{"compound": "amorphous HfO2 with 6.7×10¹⁴ OH/cm²", "system": "H2 adsorbed on a full inhibitor layer of (dimethylamino)trimethylsilane (bound by SiMe3(NMe2) + H* → SiC3H9* + C2H7N; 2.5 per nm²), A = 1.19 nm², P = 10 Pa", "method": "transition-state theory on ωB97M-V//r²SCAN+rVV10", "remark": "r2SCAN+rVV10 missed its lab check on layers' densities and losses; one patch of a glass that a learned potential made", "log10 of the equilibrium fractional coverage of the molecular (non-dissociated) precursor state at 250 °C, ignoring its reactions": -7.6}
{"compound": "monoclinic (P21/c) Hf0.5Zr0.5O2 with Gd on 3.12% of the cation sites, Ga on 3.12% of the cation sites and compensating vacancies on 1.56% of the O sites", "system": "stress-free, one quasi-random Hf15Zr15GdGaO63 cell", "method": "r2SCAN", "mean static relative permittivity at constant strain": 19.0, "lowest principal static dielectric constant at constant strain": 16.3, "intermediate principal component of the static permittivity tensor (clamped)": 19.7, "highest principal static k value at fixed strain": 20.9}
{"compound": "amorphous In-Zn mixed oxide with a molar In-to-Zn ratio of 1:1", "system": "O atom (bonded to 4 In; 2.52 Å from the defect) at an O vacancy (charge +2; the missing O was bonded to 4 In; nearest metals In at 2.3 Å, In at 2.3 Å, In at 2.3 Å, In at 2.5 Å and In at 3.3 Å)", "method": "r2SCAN", "remark": "such values missed their lab check; a learned potential made the glass; the structure isn't a minimum in HSE06; includes a lasting rearrangement of the glass", "¹⁷O QCC (C_Q) [MHz]": 2.15, "quadrupolar asymmetry": 0.74}
{"compound": "RuH2(PF3)4* → RuH2(PF3)3* + PF3* on CO/Ru(0001) (CO precoverage = 5.7 nm⁻²)", "system": "slab area 1.59 × 10⁻¹⁴ cm² per cell", "method": "optB88-vdW//rev-vdW-DF2", "remark": "the same calculation in rev-vdW-DF2 missed its lab check on clean surfaces' barriers; further bonds break past the saddle", "reverse E_a relative to isolated adsorbed products [eV]": 1.75, "transition-state energy referenced to the vapour-phase reactant [eV]": -1.72}
{"compound": "gaseous SnH3Cl", "system": "name: chlorotrihydridotin", "method": "ωB97X-D3(BJ)", "net atomic charge of tin in the Hirshfeld scheme [e]": 0.45, "Hirshfeld net atomic charge on each hydrogen [e]": -0.07, "net atomic charge of chlorine in the Hirshfeld scheme [e]": -0.23}
{"compound": "amorphous InGaZnO4 of low density (5.24 g/cm³)", "system": "Ga atom (with a share of the trapped electrons; neighbours O at 1.87, 1.91 and 1.96 Å; nearest metal Zn at 2.45 Å; 3.39 Å from the defect) at an O vacancy (charge 0; the missing O was bonded to 2 In and 1 Ga; nearest metals In at 2.4 Å, In at 2.5 Å, Ga at 3.1 Å, Ga at 3.4 Å and In at 3.5 Å)", "method": "LAK ΔSCF on r²SCAN geometries", "remark": "not checked against measurements; a learned potential made the glass", "Ga 2p core-level shift (CLS) from the mean Ga binding energy in the pristine film [eV]": -0.69}
{"compound": "LaAu", "space_group": "#63", "system": "crystal structure from r2SCAN, cell edges a, c, b in order of increasing length", "method": "HSE06 + Boltzmann transport with a constant relaxation time", "remark": "the same calculation in r2SCAN missed its lab check on Hall coefficients for a constant mean free path; the mean Hall coefficient's sign depends on the scattering that is assumed", "ordinary Hall coefficient for B ∥ a and ω_cτ ≪ 1 at 295 K (R_H < 0 for electrons) [×10⁻¹⁰ m³/C]": -3.44, "ordinary Hall coefficient for B ∥ b and ω_cτ ≪ 1 at 295 K (R_H < 0 for electrons) [×10⁻¹⁰ m³/C]": -3.39, "low-field ordinary Hall coefficient R_H at 295 K for B ∥ c [×10⁻¹⁰ m³/C]": -2.37, "direction-averaged initial slope dρ_H/dB of the ordinary Hall resistivity at 295 K (negative if electron-like) [×10⁻¹⁰ m³/C]": -3.07}
{"compound": "one Mo atom on free-standing pristine monolayer 1H-WSe2, at 6% biaxial tension", "system": "in its most strongly bound position", "method": "r²SCAN+rVV10", "distance from the sheet's mid-plane [Å]": 0.00, "atoms-in-molecules (AIM) charge on Mo [e]": 0.87, "Hirshfeld spin moment of Mo [μ_B]": 0.00, "total magnetization [μ_B]": 0, "shortest Mo–Se distance d_min [Å]": 2.56, "shortest Mo–W distance d_min [Å]": 2.62}